{"compound": "ordered Hg₀.₄Mg₀.₆S₀.₂Se₀.₈", "space_group": "#160", "system": "+1.6% [0001] uniaxial strain", "method": "r2SCAN meta-GGA", "volume [Å³/atom]": 27.0}
{"compound": "Fe₁₂NiPd₃", "space_group": "#221", "method": "EAM (force field)", "volume [Å³/atom]": 12.2}
{"compound": "Rb₂SbSeCl₅", "space_group": "#107", "method": "DFT (PBEsol)", "volume [Å³/atom]": 29.4}
{"compound": "CoPtPdCu", "space_group": "#216", "method": "MACE-MPA-0 (machine-learned potential)", "volume [Å³/atom]": 13.8}